First-principles data

PET-OMAD-S (machine-learned potential) gives a sheet of MoReSe4 (+0.5% biaxial strain in its plane) an energy relative to the unstrained structure of 0.628 meV atom⁻¹ and a mean normal membrane stress (tension positive) of 0.654 N/m.

MACE-MPA-0+D3(BJ) (machine-learned potential) gives Ti$_{5}$SiN$_{8}$ (space group R$\bar{3}$m) (pressurized to 10 GPa) an average volume per atom of 9.9 A^3/atom.

PBEsol predicts that A15 Mo$_{3}$Al (space group Pm$\bar{3}$n) has a N(E) within ~0.2 eV of E$_{F}$ of 0.445 states/eV per atom.

RPBE gives ordered Hf$_{0.5}$Zr$_{0.5}$O$_{2}$ (space group P4/nbm) an average volume per atom of 11.5 A^3/atom.

HSE06@PBE gives SrZnF4 (space group Cmc21) (on the lattice of BaZnF4) a calculated VBM–CBM gap of 6.76 eV.

PBEsol predicts that NbNiAl$_{2}$ (space group I$\bar{4}$m2) has an average volume per atom of 14.4 A^3/atom.

PBE gives TaWCB (space group P-6m2) a mass density of 12.15 g/cm^3, an average nearest-neighbor distance of 2.159 angstrom, a lattice parameter a of 3.739 angstrom, a c-axis lattice parameter of 4.375 angstrom and a mean distance d$_{avg}$ of the 4 nearest atoms from the B site of 2.166 angstrom.

SevenNet-0 (machine-learned potential) predicts that MoCr3O8 (space group Cmmm) has a lowest optical phonon frequency at Γ (imaginary shown as negative) of 72.12 cm-1.